Simulation summary

gas-phase reaction Rh2Cl2(CO)4 → Rh2Cl2(CO)3 + CO / a collision-limit estimate on ωB97M(2)//PBE0-D3(BJ) with Lindemann falloff (remark: not checked against measurements) / upper-limit log10 k (k in s⁻¹) at 300 °C with 100 Pa of N2 as bath gas -1.8